a free-standing cubic (P-43m) ZrO2(111) slab with 5 cation layers (with 1 HF taken up on each face per 45 Å² cell) was studied in r2SCAN+rVV10 (remark: not checked against measurements; the film left that phase as it relaxed, and what it became depends on the search; sensitive to the arrangement of H; the k-mesh can miss a band edge), where its energy from the valence band maximum to the vacuum level (average of both surfaces) equals 7.62 eV, its electron affinity averaged over both surfaces equals 3.10 eV and its computed E_gap (counting any surface states) equals 4.5 eV.

Within one-shot HSE06 on r2SCAN+rVV10 orbitals and geometries, a t-Hf0.5Zr0.5O2 (112) slab in vacuum (P42/nmc, 8 cation layers) (indexed on a 3.6 × 3.6 × 5.2 Å cell, Hf and Zr in alternate planes, 2×1 cell, bare) (remark: this method missed its lab check; it may have no barrier to the lower form; only metastable; the k-mesh can miss a band edge) is found to have an IE from the bulk valence band edge (two-face mean) of 7.88 eV.

a polar o-phase (Pca21) HfO2 (001) film with 4 layers of metal ions and vacuum on both sides (polar axis c, with 2 × (O replaced by 2 F) on each face per 26 Å² cell, faces named by its polarization as cut) was studied in HSE06 on r2SCAN+rVV10 geometries (remark: not checked against measurements; the film left that phase as it relaxed, and what it became depends on the search; the k-mesh can miss a band edge), where its ionization energy (IE) of the surface toward which the polarization points equals 8.57 eV, its IP (P⁻ surface) equals 8.57 eV, its χ (P⁺ surface) equals 2.49 eV, its Eea (negatively polarised face) equals 2.49 eV and its computed E_gap (counting any surface states) equals 6.1 eV.